Simulation summary

Ba2ZrPbO6 [Fm-3m] was studied in GGA-PBEsol (remark: doubtful: the cell and its end members may not have kept one structure), where its mixing energy relative to BaZrO3 and BaPbO3 in the Pm-3m structure equals -19.31 meV per atom.
AuCu2VSe4 [P-42m] was studied in DFT-LDA (remark: doubtful: it includes the strain energy of another functional's geometry), where its E_f equals -0.35 eV atom⁻¹.
Within MGGAC, Si3C2 [Cm] is found to have an average DOS within approximately ±0.2 eV of the Fermi level of 0.127 states/eV per atom.
Within TM, LaZr2Ir2 [I4/mmm] is found to have a calculated band gap of 0.00 eV.
In2AlAs3 [C2221] was studied in PET-OMat-S (machine-learned potential), where its min. optical phonon freq. at Γ (imag. as negative) equals 50.56 cm-1, its orientation-averaged phonon thermal conductivity at 300 K equals 12.19 W m-1 K-1 and its mean phonon thermal conductivity κph at 300 K, excluding phonon-isotope scattering equals 12.20 W m-1 K-1.
Pb4SeTe3 [Cmmm] was studied in HSE, where its calculated minimum direct energy gap equals 0.738 eV.
ordered Mg0.5Hg0.25Zn0.25Te [Pmm2] (+0.8% (100) biaxial strain) was studied in r2SCAN+D3(BJ), where its V/N equals 32.5 Å³ per atom.
Within GGA-PBEsol, Hf3TaO [Pm-3m] (ε_[110] = +3%, uniaxial) is found to have a calculated band gap of 0.00 eV.
BaInCu2 [R3m] was studied in HSE, where its V/N equals 26.1 Å³ per atom.
InN [P-6m2] was studied in HSE, where its average DOS within approximately ±0.2 eV of the Fermi level equals 0.056 states/eV per atom.
Hf2ZrVN4 [Pmm2] (with the lattice vectors of Hf2ZrTaN4) was studied in PBEsol+DMFT, where its largest persistent d-electron local moment in the paramagnet equals 0.589 μ_B, its largest instantaneous d-shell magnetic moment equals 1.823 μ_B and its quasiparticle mass enhancement 1/Z equals 1.404.
NaAlGe [F-43m] was studied in GGA-PBEsol, where its Poisson's ratio (Hill) equals 0.215, its vL (polycrystal) equals 5.366 km s⁻¹, its S-wave velocity of the polycrystalline material equals 3.234 km s⁻¹ and its elastic-constant Debye temperature TD equals 386.3 K.
CoIr3Sb4TeSe3 [R3] was studied in r²SCAN, where its conduction-band effective mass equals 0.42 mₑ.
Rb2H2S [I4/mmm] was studied in GGA-PBEsol, where its conduction-band effective mass equals 0.48 mₑ.
Within DFT-LDA, CdZn5SSe5 [Cm] is found to have a reciprocal of the direction-averaged inverse hole effective mass of 0.265 mₑ.
MgBeZn2O4 [P3m1] was studied in r²SCAN, where its V/N equals 10.6 Å³ per atom.